Formula  Symmetry  Functional  Electron density of states mass [m_e]  Effective density of conduction states at 300 K [per cm³]  Distance to the next conduction band [eV]  Hole mass [m_e]  Hole density of states mass [m_e]  Effective density of valence states at 300 K [per cm³]
Ga6ZnPb5S15  Ama2  DFT-r2SCAN  2.2  8.4e+19  0.00  2.4  4.7  2.5e+20